RbTi2Br9 [P2/c], Tb on Rb's site by r2SCAN+rVV10 with HSE06 band edges (remark: further charges may be stable) => number of unpaired spins in the 0 charge state (4f electrons not counted) 2
chalcopyrite CuAlS2 [I-42d], Gd on Cu's site by r2SCAN with HSE06 band edges => number of unpaired spins in the +1 charge state (4f electrons not counted) 1
monoclinic LiTlNd2Mo4O16 [#15], Nd antisite on the Li site by r2SCAN with HSE06 band edges (remark: further charges may be stable) => number of unpaired spins in the 0 charge state (4f electrons not counted) 2
orthorhombic Sr3TeS2 [#71], Gd substituting for Sr, 4i position, fractional coordinates 0, 0, 0.32 by r2SCAN+rVV10 with HSE06 band edges (remark: further charges may be stable) => number of unpaired spins in the +1 charge state (4f electrons not counted) 0.00, number of unpaired spins in the 0 charge state (4f electrons not counted) 1